DFT results

r²SCAN+rVV10 run on Ta2C(10-10) (P-3m1)/Ca3BiN(100) (Pm-3m) (remark: this method failed a lab check: work of separation) finished: work of separation = 2.81 J/m²
r²SCAN+rVV10 run on ZrPtGe(001) (Pnma)/SiC(110) (F-43m) (remark: this method failed a lab check: work of separation) finished: work of separation = 2.79 J/m²
r²SCAN+rVV10 with HSE06 band edges run on BaHBr(001) (P4/nmm)/CaTe(100) (Fm-3m) heterointerface finished: valence offset (film less substrate) = -1.65 eV, conduction offset (film less substrate) = 0.40 eV
r²SCAN+rVV10 run on TaN(10-11) (P-6m2)/Tl2BeF4(001) (Pnma) (remark: this method failed a lab check: work of separation) finished: work of separation = 1.64 J/m²